Computed values

Task: estimate the r²SCAN and HSE06 result for SrCu2B2O6 in No. 121.
Answer: 11 component of the elastic stiffness tensor in Voigt notation 243 GPa, 12 component of the elastic stiffness tensor in Voigt notation 84.2 GPa, 13 component of the elastic stiffness tensor in Voigt notation 38.6 GPa, 33 component of the elastic stiffness tensor in Voigt notation 65.9 GPa, 44 component of the elastic stiffness tensor in Voigt notation 7.2 GPa and 66 component of the elastic stiffness tensor in Voigt notation 94.7 GPa
In the lab, it shows a C11 of 258 GPa (tetragonal, low temperature).

Task: estimate the HSE06 + SOC result for electrons in InKP2S7 in No. 5.
Answer: thermopower at 900 K for a doping level of 1e+18 cm⁻³ -724 μV K⁻¹, thermopower at 900 K for a doping level of 1e+19 cm⁻³ -525 μV K⁻¹, thermopower at 900 K for a doping level of 1e+20 cm⁻³ -326 μV K⁻¹ and thermopower at 900 K for a doping level of 1e+21 cm⁻³ -125 μV K⁻¹

Task: estimate the r²SCAN + SOC result for holes in Sc2O5Se in No. 14 (remark: The holes are so heavy that they may hop rather than move in bands, which the calculation assumes).
Answer: thermopower at 600 K for a doping level of 1e+18 cm⁻³ 788 μV K⁻¹, thermopower at 600 K for a doping level of 1e+19 cm⁻³ 590 μV K⁻¹, thermopower at 600 K for a doping level of 1e+20 cm⁻³ 392 μV K⁻¹ and thermopower at 600 K for a doping level of 1e+21 cm⁻³ 202 μV K⁻¹

Q: What does r2SCAN give for SmLiGe in No. 189 (remark: may be too low, without LO-TO splitting)?
A: The maximum phonon frequency is 376 cm^-1.

Task: estimate the r²SCAN and HSE06 result for CrBeNd3S7 in No. 173.
Answer: static relative permittivity 14.8

Task: estimate the r2SCAN result for orthorhombic GaAgS2 (T = 300 K).
Answer: κ_lat 0.97 W/mK, lattice thermal conductivity κ_pure of isotopically pure material 0.98 W/mK, κ_lat (grain size 100 nm) 0.70 W/mK, lattice thermal diffusivity 0.55 mm²/s, isochoric heat capacity per unit volume 1.75 MJ/(m³ K) and anharmonic phonon linewidth as a percentage of phonon frequency (weighted by heat capacity) 3.6
In the lab, GaAgS2 (chalcopyrite, I-42d) shows a thermal conductivity of 0.015 W/(cm K).

Q: What does HSE06 + SOC give for electrons in AlSiP in No. 156?
A: The maximum S²σ/τ at 300 K is 11 ×10¹⁰ W/(m K² s), the maximum S²σ/τ at 600 K is 36 ×10¹⁰ W/(m K² s) and the maximum S²σ/τ at 900 K is 74 ×10¹⁰ W/(m K² s).

Task: estimate the r2SCAN result for Sc2OSe2 in No. 12.
Answer: phonon contribution to the Helmholtz free energy (T = 50 K) 42 meV atom⁻¹, phonon contribution to the Helmholtz free energy (T = 100 K) 39 meV atom⁻¹, phonon contribution to the Helmholtz free energy (T = 200 K) 24 meV atom⁻¹, phonon contribution to the Helmholtz free energy (T = 298 K) -1 meV atom⁻¹, phonon contribution to the Helmholtz free energy (T = 600 K) -118 meV atom⁻¹ and phonon contribution to the Helmholtz free energy (T = 1000 K) -331 meV atom⁻¹

Q: What does r²SCAN+rVV10 give for Ca2Al2Se5 in P-3m1 (at 600 K)?
A: The median speed of heat-carrying phonons along the highest-κ direction is 1.7 km s⁻¹ and the median τph (heat carriers, highest-κ direction) is 7.4 ps.

Q: What does r²SCAN+rVV10 give for Sn2Sr5P6 in No. 55?
A: The avg. on-site spring constant k of Sr is 73 N/m, the avg. on-site spring constant k of Sn is 168 N/m and the avg. on-site spring constant k of P is 104 N/m.

Q: What does HSE06 + SOC give for ScPSe4 in No. 2?
A: The intrinsic S at 900 K is -255 μV K⁻¹.

Q: What does r2SCAN give for MgAg2SiSe3S in No. 8?
A: The maximum squared thickness-shear coupling factor is 4.1 %, the maximum e31,f is 0.31 C/m² and the maximum energy harvesting figure of merit is 1.3 GPa.

Q: What does HSE06 + SOC give for electrons in IrSbS in No. 29?
A: The thermopower at 600 K for a doping level of 1e+18 cm⁻³ is -532 μV K⁻¹, the thermopower at 600 K for a doping level of 1e+19 cm⁻³ is -336 μV K⁻¹, the thermopower at 600 K for a doping level of 1e+20 cm⁻³ is -156 μV K⁻¹ and the thermopower at 600 K for a doping level of 1e+21 cm⁻³ is -77 μV K⁻¹.

Task: estimate the r²SCAN+rVV10 result for GaInMnS4 in No. 160 (T = 300 K) (remark: metallic, and in good metals electrons carry most of the heat; the lattice part leaves out scattering by electrons, so may be too high).
Answer: a-axis lattice thermal conductivity of a single 100 nm grain 4.3 W/mK, lattice thermal conductivity κL of an individual 100 nm crystallite along the b axis 4.3 W/mK and lattice contribution to the thermal conductivity along c within one grain of size 100 nm 0.73 W/mK

Task: estimate the r2SCAN result for Co2LaB2 in No. 139.
Answer: plasma frequency along the a axis 3.6 eV and c-axis plasma frequency 4.2 eV

Task: estimate the r²SCAN+rVV10 result for Ba2PCl in No. 166 (T = 300 K).
Answer: median speed of heat-carrying phonons along the highest-κ direction 1.4 km s⁻¹ and median τph (heat carriers, highest-κ direction) 8.9 ps